DFT results

formula	symmetry	case	functional	result	measured
cobalt platinum iridium silicide Co₂Pt₅IrSi₈	Cm, #8	-	PBEsol	density 11.30 g/cm³; mean distance to the nearest neighbour 2.340 Å; lattice constant a 11.85 Å; lattice constant b 6.969 Å; lattice constant c 5.376 Å; β of the conventional cell 90.07 °	-
Sr-Li-Sn compound SrLiSn	P6₃/mmc, #194	-	MACE-MPA-0 (machine-learned potential)	bulk modulus 23 GPa	-
Ti2Ag	I4/mmm	at 1.5 GPa	LDA	density of states within about 0.2 eV of the Fermi level 0.743 states/eV per atom; mean Fermi velocity 3.241 10⁵ m/s	-
zinc-blende cadmium telluride	F4̄3m, #216	-	PBEsol	bulk modulus 42 GPa	bulk modulus 42.4 GPa (zincblende)
BN	P63/mmc	-	MACE-MPA-0 (machine-learned potential)	formation energy 0.36 eV per atom	BN (hexagonal (graphite-like), P63/mmc): formation enthalpy -254 kJ/mol, or -1.32 eV/atom
tantalum tungsten carbide TaWC₂	P3m1, #156	-	PET-MAD-S 1.6 (machine-learned potential)	volume 13.4 Å³ per atom	-
bismuth lead tantalum oxide BiPb₂TaO₆	C2/m, #12	-	PBEsol	electron effective mass 0.43 electron masses	-
Mn-Fe-Ni compound Mn₂FeNi₉	Cmmm, #65	-	MACE-MPA-0 (machine-learned potential)	shear modulus (Hill average) 100.6 GPa; Young's modulus (Hill average) 258.1 GPa	-